We ran LAK on r2SCAN geometries on an O atom (bonded to 2 Ga and 1 Zn; 3.90 Å from the defect) at interstitial H (charge -1; as a hydroxyl; nearest metals Ga at 2.5 Å, Zn at 2.6 Å, Ga at 2.7 Å, Zn at 2.8 Å and Ga at 3.0 Å) in amorphous Ga-Zn-O with Ga:Zn = 5:1 (remark: such values missed their lab check; a learned potential made the glass; metals trap two of the electrons) and found that its ¹⁷O quadrupole coupling C_Q (eQV_zz/h) is 5.49 MHz.

When an O atom (bonded to 1 Ga and 2 Zn; 3.70 Å from the defect) at interstitial H (charge -1; as H on metal; nearest metals Zn at 1.6 Å, Ga at 2.9 Å, Zn at 3.0 Å, Zn at 3.2 Å and Ga at 3.4 Å) in amorphous Ga-Zn oxide (Ga:Zn = 1:2) is calculated with HSE06 on r2SCAN geometries (remark: such values missed their lab check; a learned potential made the glass; usually not the lowest form at this charge), the ¹⁷O quadrupole coupling C_Q (eQV_zz/h) is 5.69 MHz.

We ran r²SCAN on an O atom (bonded to 4 In; 3.23 Å from the defect) at interstitial H (charge +1; as a hydroxyl; nearest metals In at 2.5 Å, Ga at 2.5 Å, Zn at 2.9 Å, In at 2.9 Å and In at 3.1 Å) in a-InGaZnO (In:Ga:Zn = 5:1:3) (remark: such values missed their lab check; a learned potential made the glass; includes a lasting rearrangement of the glass) and found that its ¹⁷O quadrupole coupling C_Q (eQV_zz/h) is 2.95 MHz and its asymmetry parameter η of the electric field gradient tensor is 0.63.

We ran HSE06 on r2SCAN geometries on an O atom (bonded to 2 In and 1 Ga; 3.66 Å from the defect) at an O vacancy (charge +2; the missing O was bonded to 2 In and 1 Ga; nearest metals Ga at 2.1 Å, In at 2.2 Å, In at 2.3 Å, In at 3.1 Å and Zn at 3.4 Å) in a-InGaZnO (In:Ga:Zn = 3:1:1) (remark: such values missed their lab check; a learned potential made the glass) and found that its ¹⁷O quadrupole coupling C_Q (eQV_zz/h) is 6.49 MHz.

When an O atom (bonded to 4 Zn; 3.52 Å from the defect) at interstitial H (charge -1; as a hydroxyl; nearest metals Zn at 2.3 Å, Zn at 2.4 Å, Zn at 2.5 Å, Zn at 2.5 Å and Zn at 2.5 Å) in amorphous In-Zn oxide (In:Zn = 1:3) is calculated with LAK on r2SCAN geometries (remark: such values missed their lab check; a learned potential made the glass; it may ionize in a larger cell; metals trap two of the electrons, and in HSE06 such forms are almost never as stable as charge +1), the ¹⁷O quadrupole coupling C_Q (eQV_zz/h) is 1.51 MHz.

When an O atom (bonded to 4 In; 3.46 Å from the defect) at an O vacancy (charge +2; the missing O was bonded to 3 In; nearest metals In at 2.3 Å, In at 2.5 Å, In at 2.8 Å, In at 3.2 Å and In at 3.2 Å) in amorphous In-Zn-O with In:Zn = 5:1 is calculated with r²SCAN (remark: such values missed their lab check; a learned potential made the glass), the ¹⁷O quadrupole coupling C_Q (eQV_zz/h) is 1.40 MHz and the asymmetry parameter η of the electric field gradient tensor is 0.76.

When an O atom (bonded to 3 Ga at 1.85 to 2.05 Å) in amorphous In-Ga oxide (In:Ga = 1:5) (defect-free, quenched sample 3) is calculated with r2SCAN with semicore states (remark: such values missed their lab check; a learned potential made the glass), the ¹⁷O quadrupole coupling C_Q (eQV_zz/h) is 4.48 MHz.

We ran r²SCAN on an O atom (bonded to 1 Ga and 2 Zn; 3.59 Å from the defect) at an O vacancy holding two H (charge +2; as one H on metal and a hydroxyl; the missing O was bonded to 3 In and 1 Zn; nearest metals In at 2.2 Å, In at 2.4 Å, Zn at 2.5 Å, In at 3.1 Å and In at 3.2 Å) in amorphous In-Ga-Zn oxide (In:Ga:Zn = 1:3:6) (remark: such values missed their lab check; a learned potential made the glass) and found that its ¹⁷O quadrupole coupling C_Q (eQV_zz/h) is 5.57 MHz and its asymmetry parameter η of the electric field gradient tensor is 0.24.

We ran HSE06 on r2SCAN geometries on an O atom (bonded to 3 Ga; to 2 Ga without the defect; 2.69 Å from the defect) at an O vacancy holding two H (charge 0; as two H on metals; the missing O was bonded to 3 Ga; nearest metals Ga at 1.7 Å, Ga at 2.1 Å, Ga at 2.9 Å, Ga at 3.2 Å and Ga at 3.5 Å) in a-Ga2O3 (remark: such values missed their lab check; a learned potential made the glass) and found that its ¹⁷O quadrupole coupling C_Q (eQV_zz/h) is 4.75 MHz.

We ran HSE06 on r2SCAN geometries on an O atom (bonded to 4 Zn; 2.86 Å from the defect) at an O vacancy with one H 2.3 Å away (charge -1; as H on metal; the missing O was bonded to 2 Ga and 1 Zn; the metals nearest to the vacant site are Ga at 1.6 Å, Ga at 1.8 Å, Zn at 2.5 Å, Zn at 2.9 Å and Zn at 3.3 Å) in amorphous Ga-Zn oxide (Ga:Zn = 1:5) (remark: such values missed their lab check; a learned potential made the glass; metals trap two of the electrons, and in HSE06 such forms are almost never as stable as charge +1; the sign means little, as η is near 1) and found that its ¹⁷O quadrupole coupling C_Q (eQV_zz/h) is -1.31 MHz.

We ran LAK on r2SCAN geometries on an O atom (bonded to 1 In, 2 Ga and 1 Zn at 1.88 to 2.27 Å) in a-InGaZnO (In:Ga:Zn = 2:1:2) (defect-free, melt-quenched sample 7) (remark: such values missed their lab check; a learned potential made the glass; the sign means little, as η is near 1) and found that its ¹⁷O quadrupole coupling C_Q (eQV_zz/h) is -1.81 MHz.

We ran LAK on r2SCAN geometries on an O atom (bonded to 2 In and 1 Ga; 3.50 Å from the defect) at an O vacancy (charge 0; the missing O was bonded to 1 In and 2 Ga; nearest metals Ga at 1.2 Å, In at 2.2 Å, Ga at 2.6 Å, Ga at 2.8 Å and Ga at 3.5 Å) in amorphous In-Ga-O with In:Ga = 1:2 (remark: such values missed their lab check; a learned potential made the glass) and found that its ¹⁷O quadrupole coupling C_Q (eQV_zz/h) is 3.88 MHz.

When an O atom (bonded to 3 In and 1 Zn; to 2 In and 1 Zn without the defect; 3.60 Å from the defect) at an O vacancy with one H 2.3 Å away (charge -1; as H on metal; the missing O was bonded to 1 In and 3 Zn; the metals nearest to the vacant site are In at 1.9 Å, Zn at 2.0 Å, Zn at 2.2 Å, Zn at 2.2 Å and In at 3.0 Å) in amorphous In-Zn-O with In:Zn = 1:1 is calculated with r²SCAN (remark: such values missed their lab check; a learned potential made the glass; it may ionize in a larger cell; metals trap two of the electrons, and in HSE06 such forms are almost never as stable as charge +1), the ¹⁷O quadrupole coupling C_Q (eQV_zz/h) is 2.63 MHz and the asymmetry parameter η of the electric field gradient tensor is 0.38.

When an O atom (bonded to 1 Ga and 2 Zn; 2.83 Å from the defect) at an O vacancy holding one H (charge -1; as H on metal; the missing O was bonded to 2 Ga and 2 Zn; nearest metals Ga at 1.6 Å, Zn at 1.7 Å, Zn at 2.0 Å, Ga at 2.5 Å and Zn at 3.4 Å) in amorphous InGaZnO4 (cooled at 3 K/ps) is calculated with LAK on r2SCAN geometries (remark: such values missed their lab check; a learned potential made the glass; it may ionize in a larger cell; metals trap two of the electrons, and in HSE06 such forms are almost never as stable as charge +1), the ¹⁷O quadrupole coupling C_Q (eQV_zz/h) is 4.27 MHz.

We ran LAK on r2SCAN geometries on an O atom (bonded to 3 In and 1 Zn; to 3 In without the defect; 3.87 Å from the defect) at interstitial H (charge -1; as H on metal; nearest metals Zn at 1.6 Å, In at 2.0 Å, Zn at 2.7 Å, Zn at 2.8 Å and Zn at 3.1 Å) in amorphous In-Ga-Zn oxide (In:Ga:Zn = 4:2:3) (remark: such values missed their lab check; a learned potential made the glass; usually not the lowest form at this charge; includes a lasting rearrangement of the glass) and found that its ¹⁷O quadrupole coupling C_Q (eQV_zz/h) is 3.66 MHz.

We ran HSE06 on r2SCAN geometries on an O atom (neighbours Ga at 1.85 Å (which has 4 O), Ga at 1.86 Å (5 O), Zn at 2.08 Å (4 O); 3.37 Å from the defect) at an O vacancy with one H 3.9 Å away (charge -1; as H on metal; the missing O was bonded to 1 In and 2 Ga; the metals nearest to the vacant site are In at 1.4 Å, Ga at 1.7 Å, Zn at 2.2 Å, Ga at 2.8 Å and Zn at 3.6 Å) in a-InGaZnO (In:Ga:Zn = 1:2:1) (remark: such values missed their lab check; a learned potential made the glass; metals trap two of the electrons, and in HSE06 such forms are almost never as stable as charge +1) and found that its ¹⁷O quadrupole coupling C_Q (eQV_zz/h) is 4.36 MHz and its asymmetry parameter η of the electric field gradient tensor is 0.60.

We ran HSE06 on r2SCAN geometries on an O atom (bonded to 1 Ga and 3 Zn; 3.05 Å from the defect) at interstitial H (charge +1; as a hydroxyl; nearest metals Ga at 2.3 Å, Zn at 2.6 Å, Zn at 2.6 Å, Ga at 3.0 Å and Zn at 3.3 Å) in amorphous Ga-Zn-O with Ga:Zn = 2:1 (remark: such values missed their lab check; a learned potential made the glass) and found that its ¹⁷O quadrupole coupling C_Q (eQV_zz/h) is -1.27 MHz.

We ran HSE06 on r2SCAN geometries on an O atom (bonded to 1 In and 2 Ga; 3.67 Å from the defect) at an O vacancy holding one H (charge -1; as H on metal; the missing O was bonded to 1 In and 2 Ga; nearest metals In at 1.8 Å, Ga at 1.8 Å, Ga at 2.4 Å, Zn at 2.8 Å and In at 2.9 Å) in a-InGaZnO (In:Ga:Zn = 2:3:1) (remark: such values missed their lab check; a learned potential made the glass; metals trap two of the electrons, and in HSE06 such forms are almost never as stable as charge +1) and found that its ¹⁷O quadrupole coupling C_Q (eQV_zz/h) is 4.53 MHz.

We ran LAK on r2SCAN geometries on an O atom (bonded to 2 Ga and 1 Zn at 1.85 to 1.96 Å) in a-InGaZnO (In:Ga:Zn = 1:3:2) (defect-free, melt-quenched sample 6) (remark: such values missed their lab check; a learned potential made the glass; the sign means little, as η is near 1) and found that its ¹⁷O quadrupole coupling C_Q (eQV_zz/h) is -4.18 MHz.

We ran r²SCAN on an O atom (bonded to 1 In and 3 Zn; 3.38 Å from the defect) at interstitial H (charge -1; as a hydroxyl; nearest metals Zn at 2.2 Å, Zn at 2.4 Å, Zn at 2.5 Å, Zn at 2.5 Å and Zn at 2.6 Å) in amorphous In-Zn-O with In:Zn = 1:2 (remark: such values missed their lab check; a learned potential made the glass; it may ionize in a larger cell; metals trap two of the electrons, and in HSE06 such forms are almost never as stable as charge +1; includes a lasting rearrangement of the glass) and found that its ¹⁷O quadrupole coupling C_Q (eQV_zz/h) is -2.67 MHz and its asymmetry parameter η of the electric field gradient tensor is 0.20.

When an O atom (bonded to 1 Ga and 3 Zn; 2.84 Å from the defect) at an O vacancy (charge 0; the missing O was bonded to 1 Ga and 2 Zn; nearest metals Ga at 1.5 Å, Zn at 1.8 Å, Zn at 2.1 Å, Ga at 2.8 Å and Ga at 3.3 Å) in amorphous Ga-Zn-O with Ga:Zn = 1:1 is calculated with LAK on r2SCAN geometries (remark: such values missed their lab check; a learned potential made the glass), the ¹⁷O quadrupole coupling C_Q (eQV_zz/h) is 3.23 MHz.

When an O atom (bonded to 2 Ga and 1 Zn at 1.82 to 2.08 Å) in a-InGaZnO (In:Ga:Zn = 1:4:1) (defect-free, melt-quenched sample 7) is calculated with LAK on r2SCAN geometries (remark: such values missed their lab check; a learned potential made the glass), the ¹⁷O quadrupole coupling C_Q (eQV_zz/h) is 4.40 MHz.

When an O atom (bonded to 1 In and 2 Ga at 1.83 to 2.15 Å) in amorphous In-Ga-O with In:Ga = 2:1 (defect-free, melt-quenched sample 5) is calculated with r2SCAN with semicore states (remark: such values missed their lab check; a learned potential made the glass; the sign means little, as η is near 1), the ¹⁷O quadrupole coupling C_Q (eQV_zz/h) is -4.19 MHz.

When an O atom (bonded to 1 In, 1 Ga and 2 Zn; 3.06 Å from the defect) at an O vacancy holding one H (charge -1; as H on metal; the missing O was bonded to 2 In and 2 Zn; nearest metals In at 1.4 Å, In at 2.3 Å, Zn at 2.4 Å, Zn at 3.1 Å and Zn at 3.1 Å) in amorphous In-Ga-Zn oxide (In:Ga:Zn = 2:1:3) is calculated with LAK on r2SCAN geometries (remark: such values missed their lab check; a learned potential made the glass; it may ionize in a larger cell; metals trap two of the electrons, and in HSE06 such forms are almost never as stable as charge +1), the ¹⁷O quadrupole coupling C_Q (eQV_zz/h) is 2.03 MHz.